First-principles data

SnZnTe<sub>2</sub>, nanosheet, +1.5% equibiaxial in-plane strain
functional: GGA-PBE
remark: doubtful
EA: 4.64 eV

TiSnTeSSe2, sheet, +0.5% biaxial strain in its plane
functional: rSCAN
EA: 5.66 eV